Simulation summary

| formula | space group | method | remark | mass per unit volume [g/cm³] |
|---|---|---|---|---|
| AgErS2 | I41md, No. 109 | r2SCAN | - | 6.56 |
| MgHfS3O12 | R3c, No. 161 | r2SCAN | - | 3.31 |
| Rh9Y2Sr | R-3m, No. 166 | r2SCAN | - | 9.47 |
| VAlO4 | C2221, No. 20 | r2SCAN | - | 1.89 |
| SiSe | Imma, No. 74 | r²SCAN+rVV10 | elastically unstable | 3.38 |
| SnAuCu3 | P213, No. 198 | r2SCAN | elastically unstable | 10.7 |
| TiAgF6 | C2/m, No. 12 | r²SCAN+rVV10 | - | 4.09 |
| NiFe5 | P4/mmm, No. 123 | r2SCAN | elastically unstable | 7.96 |